Relaxed structures from a DFT study of interstitial H near the interface of SiO2 on Si0.75Ge0.25(110) strained to Si

They can include metastable forms and reference structures, such as a clean host or a free molecule. Learned potentials proposed many of the starting structures, and made any amorphous part.

A periodic cell (Ge24H7O73Si128, net moment 1 μB), relaxed in r2SCAN:
232
Lattice="10.8886 0 0 0 11.5491 0 -0.1192 0.8476 31.2664" pbc="T T T"
Si 1.45 7.855 0.517
Si 1.534 0.267 0.581
Si 7.956 2.118 0.615
Si 1.486 4.001 0.592
Si 7.969 6.053 0.604
Si 2.819 5.964 0.656
Si 2.748 9.815 0.66
Si 6.63 0.186 0.819
Si 2.938 2.151 0.775
Si 6.7 4.099 0.806
Si 6.689 8.004 0.799
Si 8.076 9.901 0.752
Si 9.499 2.159 2.449
Si 9.496 5.998 2.442
Si 0.019 0.255 2.466
Si 0.014 4.076 2.485
Ge 0.029 7.916 2.488
Si 9.533 9.887 2.583
Si 4.005 6.011 2.688
Si 3.985 9.861 2.663
Si 5.363 0.192 2.764
Si 4.069 2.138 2.787
Ge 5.413 4.088 2.779
Ge 5.396 7.945 2.77
Si 8.159 2.152 4.444
Si 1.236 0.238 4.511
Si 1.285 4.13 4.496
Si 8.208 6.011 4.47
Si 6.786 0.249 4.602
Ge 2.62 2.158 4.631
Si 6.855 4.104 4.638
Si 2.67 6.014 4.59
Si 1.289 7.915 4.555
Ge 2.649 9.86 4.61
Ge 8.195 9.86 4.575
Si 6.82 7.915 4.651
Si 9.496 6.064 6.446
Si 5.459 0.223 6.543
Si 10.854 0.211 6.484
Ge 9.461 2.144 6.462
Ge -0.019 4.116 6.493
Si 5.47 4.115 6.536
Si 4.076 6.021 6.494
Si -0.019 7.947 6.515
Si 4.075 9.872 6.545
Ge 4.074 2.181 6.578
Si 5.436 7.942 6.556
Si 9.511 9.861 6.56
Ge 8.127 6.037 8.405
Si 6.787 0.244 8.475
Ge 1.337 0.251 8.454
Si 2.704 2.195 8.521
Si 8.127 2.163 8.454
Si 1.331 4.089 8.477
Si 6.771 4.084 8.476
Ge 2.718 6.026 8.463
Si 1.331 7.977 8.456
Si 6.746 7.988 8.512
Si 2.736 9.85 8.485
Si 8.15 9.872 8.483
Si 9.483 2.174 10.385
Si -0.013 4.068 10.405
Ge 5.419 4.106 10.447
Ge 9.538 6.05 10.387
Si 4.072 6.073 10.423
Si 0.017 8.001 10.417
Si 9.509 9.887 10.405
Si -0.035 11.802 10.427
Ge 5.407 11.796 10.434
Si 4.009 2.189 10.458
Si 5.43 7.97 10.468
Si 4.028 9.852 10.458
Si 8.132 2.183 12.316
Si 1.315 4.095 12.347
Ge 2.678 6.054 12.349
Si 2.679 2.177 12.39
Si 6.777 4.089 12.408
Ge 8.134 6.045 12.374
Si 1.305 8.013 12.398
Si 6.739 7.988 12.429
Si 2.706 9.89 12.412
Ge 8.162 9.889 12.381
Si 1.339 11.8 12.352
Si 6.771 11.829 12.394
Si 4.052 2.171 14.302
Ge 9.514 2.219 14.252
Si 5.424 4.07 14.331
Si 0.007 4.15 14.293
Ge 4.096 6.067 14.333
Si 9.527 6.066 14.298
Ge 0.014 11.78 14.345
Si 5.416 11.822 14.315
Si -0.025 7.979 14.351
Si 5.424 8.031 14.391
Si 4.025 9.92 14.387
Si 9.483 9.865 14.373
Si 1.453 4.106 16.152
Ge 8.075 6.061 16.184
Si 6.753 11.831 16.245
Si 2.774 2.172 16.262
Ge 8.197 2.197 16.273
Si 6.736 4.099 16.27
Si 2.726 6.04 16.268
Si 8.077 9.91 16.26
Si 1.345 11.855 16.336
Ge 1.304 7.981 16.368
Si 6.684 8.025 16.389
Si 2.711 9.932 16.379
Si 9.516 5.959 18.04
Si 0.182 4.206 18.07
Si 4.111 2.191 18.215
Si 9.657 2.34 18.189
Si 5.439 4.122 18.248
Si 4.028 6.002 18.216
Si 9.405 9.974 18.176
Si 5.462 11.816 18.21
Si 10.669 7.984 18.261
Si -0.045 11.82 18.266
Si 5.282 7.961 18.376
Si 4.005 9.996 18.389
O 8.569 5.533 19.318
H 3.182 2.17 19.384
O 8.618 2.782 19.387
O 1.038 4.351 19.481
O 6.473 11.784 19.505
O 6.379 4.121 19.605
O 3.088 5.997 19.56
O 8.515 10.106 19.557
O 0.852 11.591 19.62
O 6.096 7.71 19.797
O 3.13 10.312 19.755
Si 7.961 4.162 19.945
Si 1.905 5.339 20.443
Si 7.432 10.897 20.463
Si 0.284 7.938 20.554
Si 1.777 10.674 20.595
O 1.003 6.551 21.014
O 1.096 9.267 20.994
H 9.842 7.986 21.183
Si 6.082 8.245 21.329
O 6.606 9.778 21.28
O 8.31 4.204 21.486
O 8.121 11.917 21.499
O 2.502 4.491 21.659
O 1.96 11.508 21.946
O 4.591 8.272 21.968
O 6.968 7.283 22.29
O 4.967 4.023 22.543
O 3.151 2.107 22.618
Si 3.381 3.705 22.745
O 6.652 2.084 22.925
Si 7.744 0.904 22.987
Si 8.744 4.685 22.955
O 9.169 6.252 23.016
Si 2.102 1.006 23.178
O 10.003 3.814 23.434
Si 8.073 7.355 23.5
O 0.743 1.771 23.613
Si 6.106 3.458 23.568
Si 4.414 8.396 23.586
O 9.078 1.371 23.732
O 8.372 8.952 23.66
O 7.377 4.431 23.803
O 7.054 11.268 23.801
O 3.138 9.294 23.946
Si 10.252 2.385 24.162
O 4.193 6.912 24.199
O 5.766 9.069 24.187
O 2.968 4.102 24.262
Si 7.191 9.801 24.418
O 2.641 11.762 24.476
O 5.359 3.265 25
O 7.75 6.924 25.037
O 0.767 10.036 24.984
Si 2.364 10.247 25.013
Si 3.938 3.846 25.547
H 0.386 9.3 25.479
O 10.158 2.619 25.764
Si 3.707 6.747 25.751
O 2.155 7.07 25.906
O 7.5 9.981 25.994
O 10.218 7.213 26.135
H 0.692 5.332 26.237
O 8.921 4.92 26.288
O 4.125 5.27 26.288
Si 8.768 6.537 26.257
H 6.517 0.726 26.54
O 3.293 2.749 26.525
O 2.967 10.03 26.502
O 4.552 7.875 26.557
Si 0.81 6.732 26.842
Si 9.489 3.546 26.914
Si 6.716 10.925 27.067
Si 4.102 9.227 27.318
O 5.321 10.251 27.456
O 8.208 2.802 27.619
O 8.053 7.059 27.618
O 0.939 8.295 27.637
O 1.403 1.347 27.761
Si 2.651 2.352 27.937
O 10.494 3.771 28.16
O 0.977 6.053 28.395
O 7.525 10.983 28.466
O 9.92 12.044 28.547
O 2.169 3.678 28.732
O 9.687 9.434 28.674
O 3.744 1.543 28.835
O 3.775 8.734 28.843
Si 0.804 4.555 28.898
Si 0.391 9.112 28.861
Si 0.607 12.081 28.898
Si 7.525 3.33 28.979
O 7.465 4.93 28.988
Si 7.426 6.53 28.982
O 1.154 10.565 28.999
O 5.992 2.831 29.085
O 5.894 7.041 29.12
Si 8.987 10.826 29.072
Si 4.725 7.889 29.84
Si 4.826 2.08 29.894
O 8.357 2.855 30.312
O 8.312 7.01 30.281
O 0.746 1.256 30.355
O 0.534 8.482 30.377
O 0.469 4.635 30.503
O 3.791 6.868 30.689
O 8.909 10.896 30.696
O 5.506 0.895 30.771
O 5.467 8.93 30.848
H 3.594 10.725 30.806
O 4.041 3.059 30.93
H 5.597 4.979 30.97

A periodic cell (Ge24H7O73Si128, charge +1), relaxed in r2SCAN:
232
Lattice="10.8886 0 0 0 11.5491 0 -0.1192 0.8476 31.2664" pbc="T T T"
Si 1.521 4.115 0.537
Si 1.478 0.327 0.637
Si 7.925 2.16 0.639
Si 7.964 6.071 0.634
Si 2.858 6.058 0.701
Si 1.45 7.909 0.71
Si 2.716 9.888 0.725
Si 2.894 2.202 0.758
Si 6.671 4.133 0.839
Si 8.08 9.933 0.829
Si 6.631 0.207 0.852
Si 6.726 8.034 0.87
Si 0.019 4.121 2.443
Si -0.003 0.31 2.518
Si 9.488 2.207 2.457
Si 9.493 6.021 2.465
Ge -0.001 7.954 2.606
Si 9.539 9.932 2.64
Si 4.033 6.053 2.722
Si 3.987 9.91 2.704
Si 5.343 0.254 2.778
Si 4.037 2.186 2.778
Ge 5.397 4.124 2.815
Ge 5.394 8 2.806
Si 1.236 0.276 4.548
Si 8.155 2.198 4.468
Si 1.281 4.16 4.483
Si 8.194 6.043 4.494
Si 6.777 0.296 4.616
Ge 2.61 2.203 4.641
Si 2.662 6.048 4.607
Si 1.296 7.946 4.629
Ge 2.638 9.905 4.642
Ge 8.174 9.911 4.611
Si 6.85 4.13 4.662
Si 6.823 7.949 4.679
Si 10.844 0.249 6.512
Ge 9.461 2.173 6.48
Ge 10.862 4.152 6.488
Si 4.074 6.044 6.507
Si 9.49 6.089 6.465
Si 5.449 0.262 6.558
Ge 4.069 2.211 6.588
Si 5.462 4.147 6.556
Si 5.426 7.973 6.572
Si 10.852 7.982 6.559
Si 4.076 9.902 6.565
Si 9.505 9.894 6.585
Ge 8.115 6.063 8.421
Ge 1.338 0.27 8.47
Si 6.782 0.269 8.487
Si 2.693 2.223 8.527
Si 8.116 2.192 8.465
Si 1.327 4.109 8.473
Si 6.766 4.104 8.491
Ge 2.707 6.052 8.473
Si 1.33 7.998 8.481
Si 6.742 8.007 8.522
Si 2.729 9.877 8.5
Si 8.136 9.901 8.499
Si 9.48 2.189 10.389
Si -0.022 4.088 10.4
Si 4.067 6.087 10.429
Ge 9.535 6.064 10.395
Si 0.007 8.021 10.432
Si 9.504 9.902 10.414
Ge 5.396 11.817 10.44
Si 10.844 11.822 10.433
Si 4.003 2.204 10.46
Ge 5.407 4.126 10.454
Si 5.419 7.988 10.473
Si 4.027 9.865 10.466
Si 8.123 2.193 12.317
Si 1.309 4.103 12.34
Si 2.667 2.188 12.387
Si 6.774 4.097 12.405
Ge 2.665 6.066 12.351
Ge 8.126 6.055 12.379
Si 1.298 8.021 12.406
Si 6.736 7.993 12.425
Si 2.696 9.901 12.413
Ge 8.152 9.9 12.385
Si 1.334 11.806 12.352
Si 6.767 11.836 12.395
Ge 9.512 2.217 14.248
Si 4.048 2.173 14.293
Si 5.413 4.074 14.318
Si -0.004 4.154 14.283
Ge 4.088 6.068 14.33
Si 9.518 6.064 14.305
Ge 0.005 11.78 14.341
Si 5.407 11.826 14.314
Si -0.04 7.982 14.353
Si 5.414 8.034 14.379
Si 4.022 9.92 14.381
Si 9.474 9.867 14.376
Si 1.446 4.102 16.136
Si 2.767 2.172 16.247
Ge 8.06 6.052 16.192
Si 6.741 11.827 16.247
Ge 8.188 2.19 16.264
Si 6.727 4.087 16.252
Si 2.716 6.038 16.268
Si 8.065 9.909 16.265
Si 1.353 11.85 16.32
Ge 1.296 7.975 16.361
Si 6.679 8.018 16.369
Si 2.705 9.922 16.373
Si 0.166 4.192 18.041
Si 9.496 5.936 18.048
Si 4.092 2.18 18.201
Si 9.655 2.32 18.168
Si 5.427 4.102 18.215
Si 4.025 5.985 18.207
Si 10.643 7.971 18.242
Si 9.41 9.985 18.167
Si -0.028 11.815 18.241
Si 5.441 11.806 18.203
Si 5.285 7.943 18.341
Si 4.003 9.971 18.374
H 3.172 2.172 19.381
O 8.632 2.74 19.399
O 8.599 5.493 19.372
O 1.023 4.335 19.462
O 6.43 11.767 19.529
O 6.371 4.092 19.578
O 3.111 5.963 19.584
O 8.566 10.18 19.583
O 0.851 11.577 19.624
O 6.144 7.69 19.758
O 3.127 10.254 19.765
Si 7.947 4.114 19.923
Si 1.89 5.32 20.411
Si 0.264 7.903 20.514
Si 7.434 10.917 20.456
Si 1.76 10.622 20.559
O 1.004 6.533 21.012
O 1.067 9.232 21.001
H 9.836 7.941 21.184
Si 6.188 8.21 21.273
O 6.678 9.746 21.29
O 8.2 4.116 21.499
O 8.039 11.954 21.547
O 2.446 4.454 21.655
O 4.725 8.206 22.004
O 1.942 11.421 21.958
O 7.095 7.254 22.239
O 4.898 3.961 22.587
O 3.062 2.061 22.664
Si 3.304 3.662 22.732
Si 8.674 4.601 22.936
O 9.223 6.133 23.014
Si 7.637 0.828 23.051
Si 1.98 0.963 23.132
O 6.543 2.005 23.122
O 0.595 1.677 23.544
O 9.883 3.693 23.465
Si 8.178 7.293 23.454
Si 6.034 3.444 23.633
Si 4.601 8.354 23.598
O 8.548 8.88 23.665
O 7.312 4.419 23.823
O 6.973 11.106 23.776
O 8.956 1.233 23.877
O 3.531 9.473 24.01
Si 10.14 2.278 24.186
O 4.065 6.926 24.205
O 2.862 4.074 24.254
O 5.999 8.77 24.293
Si 7.333 9.69 24.419
O 2.391 11.751 24.522
O 1.141 9.299 24.72
H 0.243 9.565 24.94
O 7.855 6.865 25.013
Si 2.5 10.228 24.972
O 5.283 3.374 25.084
H 1.587 7.909 25.159
Si 3.798 3.81 25.554
Si 3.606 6.729 25.729
O 10.145 2.533 25.796
O 1.9 7.104 25.75
O 7.722 9.959 25.966
O 10.252 7.157 26.197
O 9.06 4.876 26.323
O 3.807 5.263 26.318
Si 8.759 6.461 26.286
O 3.198 2.672 26.504
O 2.871 10.06 26.539
H 6.727 12.265 26.481
O 4.285 7.848 26.622
Si 9.469 3.44 26.958
Si 0.73 7.029 27.018
Si 6.83 10.893 26.973
O 5.366 10.238 27.057
Si 4.097 9.315 27.309
O 8.145 2.795 27.631
O 8.069 7.033 27.618
O 1.361 1.276 27.801
O 1.055 5.686 27.777
Si 2.648 2.233 27.952
O 1.014 8.269 27.969
O 10.494 3.633 28.2
O 7.468 10.853 28.453
O 9.855 12.007 28.547
O 2.196 3.573 28.746
O 9.68 9.412 28.715
O 3.766 1.439 28.809
Si 0.847 4.448 28.817
O 7.343 4.947 28.898
O 3.901 8.972 28.865
Si 7.446 3.349 28.992
Si 7.385 6.544 29
Si 0.523 12.113 28.986
O 5.931 2.813 29.055
O 5.884 7.154 29.076
Si 0.339 9.181 29.13
O 1.105 10.603 29.145
Si 8.922 10.797 29.113
Si 4.808 2.031 29.906
Si 4.769 8.024 29.877
O 8.308 2.926 30.305
O 0.598 4.946 30.325
O 8.295 6.976 30.277
O 0.64 1.331 30.402
O 3.747 7.035 30.644
O 0.445 8.516 30.583
O 8.865 10.89 30.712
O 5.534 0.879 30.771
H 3.53 10.742 30.841
O 3.989 3.015 30.89
O 5.54 9.019 30.875
H 5.577 5.031 30.986

A periodic cell (Ge24H7O73Si128, net moment 1 μB), relaxed in r2SCAN:
232
Lattice="10.8886 0 0 0 11.5491 0 -0.1192 0.8476 31.2664" pbc="T T T"
Si 1.509 4.101 0.542
Si 1.496 0.328 0.613
Si 7.939 2.165 0.629
Si 7.974 6.077 0.629
Si 2.863 6.045 0.669
Si 1.46 7.906 0.663
Si 2.728 9.886 0.701
Si 2.905 2.209 0.768
Si 6.687 4.137 0.835
Si 6.724 8.038 0.841
Si 8.083 9.939 0.811
Si 6.644 0.218 0.869
Si 9.502 2.206 2.45
Si 0.013 0.308 2.503
Si 0.026 4.124 2.455
Si 9.502 6.027 2.462
Ge 0.022 7.952 2.582
Si 9.552 9.927 2.62
Si 4.03 6.052 2.704
Si 3.994 9.908 2.688
Si 5.349 0.253 2.788
Si 4.044 2.185 2.786
Ge 5.403 4.125 2.805
Ge 5.4 7.997 2.787
Si 1.244 0.273 4.539
Si 8.165 2.197 4.458
Si 1.29 4.163 4.488
Si 8.204 6.046 4.488
Si 6.79 0.293 4.617
Ge 2.615 2.203 4.643
Si 2.674 6.049 4.598
Si 1.306 7.946 4.615
Ge 2.65 9.904 4.631
Ge 8.188 9.907 4.596
Si 6.859 4.132 4.651
Si 6.828 7.949 4.665
Si 10.853 0.247 6.503
Ge 9.47 2.172 6.473
Si 5.474 4.146 6.549
Ge -0.018 4.154 6.489
Si 4.086 6.045 6.498
Si 9.499 6.091 6.46
Si -0.023 7.982 6.549
Si 5.462 0.26 6.558
Ge 4.08 2.21 6.582
Si 5.438 7.974 6.564
Si 4.085 9.901 6.557
Si 9.514 9.891 6.574
Ge 8.127 6.065 8.417
Ge 1.347 0.269 8.464
Si 6.795 0.268 8.486
Si 2.704 2.222 8.517
Si 8.13 2.191 8.461
Si 1.337 4.109 8.472
Si 6.78 4.104 8.484
Ge 2.72 6.052 8.466
Si 1.34 7.998 8.475
Si 6.752 8.008 8.518
Si 2.74 9.877 8.495
Si 8.149 9.899 8.492
Si 4.016 2.204 10.445
Si 9.491 2.189 10.388
Si -0.01 4.088 10.401
Ge 5.421 4.126 10.447
Si 4.08 6.086 10.42
Ge 9.545 6.065 10.393
Si 0.02 8.021 10.429
Si 9.515 9.901 10.409
Si -0.032 11.821 10.431
Ge 5.41 11.817 10.439
Si 5.432 7.989 10.472
Si 4.04 9.866 10.462
Si 8.134 2.193 12.318
Si 1.323 4.103 12.34
Ge 2.682 6.066 12.343
Si 1.348 11.806 12.35
Si 2.683 2.188 12.368
Si 6.784 4.096 12.403
Ge 8.137 6.056 12.379
Si 1.317 8.022 12.401
Si 6.746 7.994 12.429
Si 2.714 9.903 12.412
Ge 8.164 9.9 12.382
Si 6.777 11.835 12.398
Ge 9.525 2.216 14.248
Si 4.056 2.172 14.273
Si 5.426 4.074 14.32
Si 0.01 4.154 14.284
Ge 4.102 6.071 14.324
Si 9.539 6.07 14.298
Si -0.018 7.983 14.348
Ge 0.019 11.78 14.339
Si 5.421 11.827 14.323
Si 5.431 8.036 14.392
Si 4.034 9.921 14.387
Si 9.493 9.864 14.367
Si 1.453 4.103 16.142
Si 2.763 2.164 16.222
Si 6.765 4.101 16.239
Ge 8.096 6.067 16.192
Si 6.77 11.823 16.249
Ge 8.209 2.192 16.271
Si 2.723 6.038 16.253
Si 8.099 9.906 16.262
Si 1.347 11.843 16.332
Ge 1.299 7.975 16.37
Si 6.701 8.024 16.387
Si 2.709 9.922 16.375
Si 4.165 2.18 18.077
Si 0.185 4.198 18.06
Si 9.516 5.944 18.066
Si 9.671 2.325 18.184
Si 5.454 4.111 18.188
Si 4.04 5.989 18.18
Si 9.41 9.974 18.192
Si 5.454 11.79 18.199
Si 10.671 7.977 18.28
Si -0.027 11.813 18.272
Si 5.292 7.944 18.363
Si 4.003 9.973 18.376
O 8.638 2.749 19.401
O 8.596 5.498 19.368
O 1.04 4.35 19.48
O 3.117 5.977 19.545
O 6.414 11.751 19.538
O 6.379 4.087 19.563
O 8.507 10.12 19.572
O 0.873 11.593 19.637
O 6.082 7.667 19.805
O 3.144 10.278 19.764
Si 7.952 4.12 19.937
Si 1.924 5.337 20.42
H 4.008 2.782 20.48
Si 7.398 10.872 20.473
Si 0.316 7.934 20.561
Si 1.799 10.669 20.597
O 1.059 6.555 21.037
O 1.105 9.274 21.033
H 9.886 7.959 21.223
Si 6.086 8.191 21.332
O 6.612 9.723 21.301
O 8.214 4.123 21.506
O 8.047 11.906 21.53
O 2.536 4.471 21.647
Si 3.689 3.325 21.809
O 2.021 11.518 21.946
O 4.605 8.204 22.008
O 6.973 7.222 22.301
O 5.007 4.014 22.466
O 3.177 2.121 22.752
Si 7.674 0.842 23.029
O 6.564 2.01 23.045
Si 8.693 4.595 22.957
O 9.164 6.154 23.01
Si 2.103 1.002 23.195
O 9.947 3.721 23.448
Si 8.092 7.277 23.491
O 0.694 1.685 23.599
Si 6.038 3.439 23.584
Si 4.427 8.33 23.616
O 8.405 8.872 23.666
O 9.014 1.288 23.784
O 7.341 4.373 23.848
O 7.002 11.163 23.804
H 2.553 4.731 23.903
O 3.191 9.28 23.99
Si 10.211 2.293 24.171
O 4.1 6.858 24.242
O 5.807 8.915 24.243
Si 7.211 9.708 24.423
O 2.643 11.767 24.505
O 2.552 4.076 24.608
O 0.758 10.039 24.838
H 0.339 9.179 24.901
O 5.199 3.345 24.959
Si 2.354 10.248 24.989
O 7.837 6.853 25.057
Si 3.807 3.849 25.611
O 10.138 2.53 25.781
Si 3.65 6.727 25.803
O 2.045 6.992 25.905
O 7.561 9.912 25.989
O 10.315 7.154 26.122
O 9.092 4.881 26.329
Si 8.831 6.476 26.284
O 4.066 5.274 26.37
H 6.719 0.735 26.473
O 2.831 10.003 26.523
O 3.334 2.684 26.609
O 4.429 7.896 26.585
Si 9.473 3.434 26.949
Si 0.819 7.031 26.954
Si 6.761 10.92 26.996
O 5.272 10.362 27.185
Si 4.075 9.311 27.292
O 8.128 2.803 27.61
O 8.163 7.033 27.641
O 1.379 1.304 27.802
O 0.89 5.738 27.891
O 0.993 8.29 27.935
Si 2.658 2.269 27.995
O 10.475 3.574 28.218
O 7.463 10.896 28.453
O 9.859 12.037 28.542
O 9.662 9.436 28.72
O 2.168 3.613 28.767
Si 0.787 4.451 28.839
O 3.867 8.906 28.848
O 3.719 1.456 28.912
O 7.359 4.95 28.913
Si 7.447 3.351 28.977
Si 7.431 6.548 28.99
Si 0.53 12.127 28.966
O 5.931 2.814 29.066
O 5.932 7.163 29.076
Si 0.333 9.187 29.085
O 1.095 10.616 29.143
Si 8.921 10.829 29.095
Si 4.777 8.003 29.847
Si 4.812 2.054 29.939
O 8.305 2.916 30.298
O 8.326 6.968 30.29
O 0.646 1.337 30.396
O 0.531 4.872 30.382
O 3.789 6.994 30.646
O 0.443 8.53 30.555
O 8.861 10.931 30.702
O 5.533 0.899 30.806
H 3.555 10.741 30.83
O 4.03 3.063 30.936
O 5.525 9.012 30.862
H 5.597 5.039 30.982

A periodic cell (Ge24H7O73Si128, net moment 1 μB), relaxed in r2SCAN:
232
Lattice="10.8886 0 0 0 11.5491 0 -0.1192 0.8476 31.2664" pbc="T T T"
Si 1.507 4.101 0.542
Si 1.492 0.328 0.615
Si 7.932 2.163 0.631
Si 7.966 6.081 0.627
Si 1.462 7.905 0.648
Si 2.86 6.042 0.676
Si 2.725 9.887 0.7
Si 6.631 0.218 0.849
Si 2.899 2.208 0.769
Si 6.683 4.138 0.832
Si 6.712 8.039 0.836
Si 8.075 9.939 0.801
Si 0.004 0.306 2.502
Si 9.494 2.205 2.452
Si 0.018 4.123 2.452
Si 9.495 6.028 2.46
Ge 0.015 7.954 2.566
Si 9.539 9.928 2.616
Si 4.028 6.051 2.708
Si 3.987 9.908 2.689
Si 5.347 0.251 2.778
Si 4.044 2.185 2.784
Ge 5.402 4.126 2.806
Ge 5.395 7.998 2.788
Si 1.237 0.273 4.538
Si 8.159 2.196 4.461
Si 1.284 4.162 4.486
Si 8.199 6.046 4.489
Si 6.783 0.292 4.613
Ge 2.612 2.202 4.642
Si 2.666 6.049 4.599
Si 1.297 7.946 4.606
Ge 2.643 9.904 4.631
Ge 8.183 9.906 4.598
Si 6.855 4.131 4.654
Si 6.823 7.949 4.666
Si 10.849 0.247 6.505
Ge 9.465 2.172 6.476
Ge -0.022 4.152 6.491
Si 4.079 6.044 6.501
Si 9.495 6.089 6.462
Si 10.861 7.981 6.546
Si 5.456 0.259 6.556
Ge 4.074 2.21 6.588
Si 5.468 4.146 6.552
Si 5.432 7.973 6.566
Si 4.079 9.9 6.558
Si 9.51 9.891 6.576
Ge 8.122 6.063 8.42
Ge 1.342 0.269 8.468
Si 6.788 0.267 8.486
Si 2.7 2.222 8.529
Si 8.123 2.191 8.464
Si 1.332 4.108 8.476
Si 6.772 4.103 8.49
Ge 2.715 6.051 8.47
Si 1.335 7.997 8.474
Si 6.747 8.007 8.52
Si 2.736 9.875 8.497
Si 8.144 9.899 8.494
Si 9.487 2.188 10.39
Si -0.014 4.087 10.407
Si 4.074 6.086 10.427
Ge 9.541 6.063 10.397
Si 0.015 8.02 10.43
Si 9.511 9.901 10.411
Si -0.036 11.821 10.435
Ge 5.404 11.816 10.442
Si 4.01 2.203 10.464
Ge 5.415 4.125 10.457
Si 5.428 7.987 10.475
Si 4.034 9.864 10.466
Si 8.132 2.193 12.32
Si 1.317 4.102 12.35
Si 2.678 2.188 12.394
Si 6.781 4.095 12.412
Ge 2.676 6.065 12.351
Ge 8.134 6.054 12.385
Si 1.306 8.02 12.406
Si 6.743 7.993 12.433
Si 2.706 9.901 12.417
Ge 8.161 9.9 12.385
Si 1.343 11.806 12.358
Si 6.774 11.835 12.399
Si 4.055 2.172 14.305
Ge 9.519 2.217 14.253
Si 5.425 4.073 14.332
Si 0.007 4.152 14.297
Ge 4.099 6.067 14.331
Si 9.528 6.064 14.311
Ge 0.015 11.782 14.349
Si 5.418 11.826 14.322
Si -0.029 7.981 14.355
Si 5.426 8.034 14.394
Si 4.031 9.92 14.389
Si 9.485 9.866 14.374
Si 1.455 4.099 16.156
Ge 8.079 6.054 16.204
Si 2.776 2.168 16.264
Ge 8.201 2.193 16.273
Si 6.739 4.091 16.27
Si 2.727 6.035 16.266
Si 8.079 9.91 16.262
Si 1.351 11.849 16.339
Si 6.754 11.828 16.255
Ge 1.306 7.973 16.365
Si 6.693 8.02 16.389
Si 2.711 9.924 16.379
Si 0.189 4.194 18.075
Si 9.518 5.94 18.063
Si 4.111 2.18 18.217
Si 9.665 2.326 18.184
Si 5.441 4.109 18.241
Si 4.034 5.992 18.205
Si 9.41 9.971 18.174
Si 5.453 11.799 18.214
Si 10.664 7.976 18.254
Si -0.034 11.812 18.269
Si 5.29 7.946 18.367
Si 4.003 9.975 18.384
H 3.187 2.168 19.392
O 8.623 2.752 19.392
O 8.601 5.505 19.371
O 1.049 4.334 19.493
O 6.438 11.74 19.536
O 6.383 4.11 19.603
O 3.1 5.996 19.562
O 8.524 10.103 19.565
O 0.856 11.586 19.638
O 6.103 7.676 19.798
O 3.129 10.274 19.764
Si 7.962 4.128 19.945
Si 1.913 5.341 20.432
Si 0.278 7.93 20.534
Si 7.425 10.865 20.467
Si 1.778 10.652 20.591
O 1.006 6.548 21.009
O 1.081 9.257 21.014
H 9.843 7.966 21.187
Si 6.11 8.195 21.325
O 6.643 9.723 21.307
O 8.268 4.123 21.506
O 8.091 11.897 21.516
O 2.514 4.524 21.676
O 4.628 8.221 21.996
O 1.979 11.466 21.963
O 6.989 7.219 22.295
O 3.115 2.113 22.588
O 4.969 3.996 22.583
Si 3.373 3.702 22.742
Si 7.712 0.841 23.01
O 6.618 2.021 23.011
Si 8.736 4.602 22.956
O 9.19 6.165 23.014
Si 2.107 0.989 23.166
O 9.987 3.728 23.455
Si 8.104 7.281 23.487
H 0.611 7.574 23.496
O 0.729 1.696 23.643
Si 6.097 3.422 23.611
Si 4.449 8.344 23.603
O 8.423 8.874 23.658
O 9.05 1.284 23.772
O 7.386 4.376 23.843
O 7.03 11.173 23.791
O 3.206 9.288 23.974
Si 10.229 2.297 24.181
O 4.123 6.871 24.214
O 5.824 8.933 24.242
O 2.945 4.068 24.271
Si 7.234 9.718 24.415
O 2.714 11.793 24.475
H 0.428 9.232 24.568
O 0.796 10.077 24.843
O 7.825 6.856 25.047
Si 2.396 10.279 24.97
O 5.349 3.275 25.051
Si 3.903 3.809 25.563
Si 3.617 6.707 25.75
O 10.138 2.54 25.788
O 2.013 6.964 25.849
O 7.592 9.924 25.977
O 10.292 7.157 26.119
O 9.071 4.886 26.33
O 4.015 5.244 26.316
Si 8.813 6.482 26.281
O 3.262 2.696 26.523
O 2.869 10.034 26.506
H 6.682 12.264 26.485
O 4.378 7.857 26.579
Si 0.808 7.048 26.922
Si 9.468 3.445 26.952
Si 6.772 10.898 26.999
O 5.309 10.286 27.198
Si 4.072 9.283 27.285
O 8.132 2.802 27.618
O 8.139 7.046 27.633
O 1.374 1.32 27.789
Si 2.65 2.291 27.949
O 0.882 5.771 27.886
O 1.016 8.317 27.886
O 10.477 3.597 28.213
O 7.48 10.891 28.453
O 9.867 12.042 28.548
O 2.176 3.639 28.721
O 9.685 9.438 28.71
O 3.738 1.493 28.847
Si 0.794 4.475 28.823
O 3.849 8.888 28.844
O 7.383 4.958 28.92
Si 7.456 3.358 28.984
Si 7.427 6.557 28.99
Si 0.54 12.136 28.959
O 5.932 2.845 29.07
O 5.92 7.153 29.078
Si 0.361 9.194 29.055
O 1.115 10.628 29.128
Si 8.938 10.824 29.095
Si 4.764 7.995 29.846
Si 4.804 2.071 29.915
O 8.309 2.915 30.303
O 8.319 6.988 30.288
O 0.662 1.345 30.389
O 0.548 4.878 30.371
O 0.481 8.522 30.519
O 3.784 6.984 30.652
O 8.871 10.915 30.702
O 5.52 0.91 30.782
H 3.554 10.751 30.83
O 4.003 3.06 30.916
O 5.512 9.009 30.857
H 5.588 5.033 30.982
